Computed values

intermetallic CrMoNi6 (No. 187), at a pressure of 2.5 GPa
functional: PET-OMat-S (machine-learned potential)
volume: 11.4 Å³ per atom

Sc5Al2As7 (scandium aluminum arsenide) (No. 12)
functional: SevenNet-l3i5 (machine-learned potential)
shear modulus (Hill average): 33.43 GPa
Young's modulus (Hill average): 88.34 GPa
Poisson's ratio (Hill average): 0.321
longitudinal speed of sound in a polycrystal: 5.183 km/s
transverse speed of sound in a polycrystal: 2.659 km/s
elastic Debye temperature: 325.8 K

intermetallic FePtNi (No. 156), biaxially strained by -1.5% in the (0001) plane
functional: DFT-PBEsol
magnetic moment: 1.25 μB per atom

Mg2TiSiO6 (R3)
functional: rigid-ion Morse (force field)
remark: without LO-TO splitting
highest zone-center phonon: 857 cm⁻¹

strontium hydride fluoride (SrHF) (No. 216)
functional: DFT (LDA)
static dielectric constant: 7.7

ordered W0.5Mo0.5O2 (No. 113)
functional: DFT-PBEsol
density of states within about 0.4 eV of the Fermi level: 0.272 states/eV per atom

Sb2Se2SnTe2, free-standing 2D crystal, uniaxial Δa/a_0 = +0.8%, with a the shortest lattice vector
functional: DFT-PBE
computed smallest direct gap: 0.429 eV

GaAl2N3 (gallium aluminum nitride) (No. 6), under uniaxial strain of +0.5% in the [010] direction
functional: DFT-PBE
longest distance from N to its first shell of neighbours: 1.972 Å
mean transverse strain: -0.119 %